DFT results

NaSn₂VO₆ (P2₁/c) | r²SCAN+U | theoretical band gap: 1.09 eV
Sc2TeO6 (P321) | HSE06 | theoretical band gap: 4.96 eV
Mg₂TaN₃ (Cmc2₁), start: r²SCAN | GW (G0W0 from r²SCAN) | theoretical band gap: 4.69 eV
Ag₇Zn₁₆InB₈O₃₂ (I4̄2m) | r²SCANh | theoretical band gap: 1.29 eV